Simulation summary

DFT-LDA gives Fe4Ni2AlGa [P-4m2] (2/2 superlattice) (remark: doubtful: it includes the strain energy of another functional's geometry) an enthalpy of formation of -0.2 eV/atom. DFT-LDA predicts that cubic inverse perovskite Ca3GeO (remark: doubtful: it includes the strain energy of another functional's geometry) has an enthalpy of formation of -1.8 eV/atom. AM05 gives BaLaNO [R3m] (remark: doubtful: it includes the strain energy of another functional's geometry) an enthalpy of formation of -2.0 eV/atom. hybrid DFT (HSE06) gives CsNiS2 [R-3m] an enthalpy of formation of -0.6 eV/atom. DFT (r2SCAN) gives NaAgCu2Zr2S6 [Amm2] (1/1 superlattice) an enthalpy of formation of -1.2 eV/atom. DFT (r2SCAN) gives YSiGe [P6/mmm] (2 + 2 superlattice) an enthalpy of formation of -0.5 eV/atom. DFT (r2SCAN) gives PdPtSi [P63mc] an enthalpy of formation of -0.7 eV/atom. hybrid DFT (HSE06) gives CaYPd4Si2P2 [P4mm] (1/1 superlattice) (remark: doubtful: it includes the strain energy of another functional's geometry) an enthalpy of formation of -1.1 eV/atom. MACE-MPA-0 (machine-learned potential) predicts that CrB-type YGe has an enthalpy of formation of -0.9 eV/atom. DFT (r2SCAN) predicts that Mg4Ru2CuAg [P4/mmm] (3/3 superlattice) has an enthalpy of formation of 0.0 eV/atom. DFT (r2SCAN) gives FeCoRuGe [P3m1] (3/3 superlattice) an enthalpy of formation of -0.2 eV/atom. SOGGA gives Hf2CdC [Cmcm] (remark: doubtful: it includes the strain energy of another functional's geometry) an enthalpy of formation of -0.6 eV/atom. rev-vdW-DF2 predicts that PtSeS [P3m1] has an enthalpy of formation of -0.4 eV/atom. DFT (PBEsol) predicts that BaSr2TeSe2 [Cc] has an enthalpy of formation of -1.9 eV/atom. DFT (PBEsol) gives LaYScGaC [Pmmm] (3/3 superlattice) an enthalpy of formation of -0.4 eV/atom. SCAN gives LaAg2AlPb [I4mm] (1/1 superlattice) (remark: doubtful: it includes the strain energy of another functional's geometry) an enthalpy of formation of -0.4 eV/atom.